| Compound | Symmetry | System | Theory | Remark | Theoretical E_gap [eV] | expt. |
|---|---|---|---|---|---|---|
| K4NaCl5 | C2/m, No. 12 | +1% biaxial strain in the (001) plane | HSE06@PBE | - | 6.2 | - |
| Ti4Al2CN | P-3m1 | - | TPSS | - | 0.0 | - |
| SrPtSb | P-6m2, No. 187 | -0.75% biaxial strain in the (0001) plane | PBE+SOC | - | 0.0 | - |
| TiSi2GeO8 | P-1, No. 2 | - | LDA | - | 1.6 | - |
| Sr2PbSnO6 | C2/m, No. 12 | - | PBE | - | 0.9 | - |
| SiGe | Pmma, No. 51 | - | PW91 | - | 0.4 | Si0.5Ge0.5 (alloy, amorphous): optical gap 1.43 eV (film, hydrogenated a-Si,Ge:H, about 50 at.% Ge, magnetron sputtered, Tauc plot) |
| Ga3N2As | Imm2, No. 44 | - | PBEsol | - | 0.0 | - |
| MoSb2 | Pnnm, No. 58 | - | LAK | - | 0.0 | - |
| CoPt3Ni2Cu6 | Pmm2, No. 25 | +2.4% biaxial strain in the (100) plane, other dimensions held | PBEsol | - | 0.0 | - |
| Ni3Cu3Sn2 | Amm2, No. 38 | -1.2% biaxial strain in the (100) plane | RPBE | - | 0.0 | - |
| NaBeSb | P6_3/mmc, No. 194 | - | GW (G₀W₀@PBE) | - | 1.5 | - |
| GaYSb2 | P3m1 | - | HSE06@PBE | - | 0.5 | - |
| W2Sn2SSe7 | P3m1, No. 156 | - | rev-vdW-DF2 | - | 0.0 | - |
| In4Al2B2Sb3As5 | Pm, No. 6 | - | HSE06 | doubtful: the step to a band edge, which was taken from another method's bands, may not hold here | 0.2 | - |
| PdPtSn2 | Pmn2_1, No. 31 | +3% shear strain between [010] and [100] | revPBE | - | 0.0 | - |
| Ni4TiSnO8 | F-43m, No. 216 | - | mBJ | not the ground state | 2.5 | - |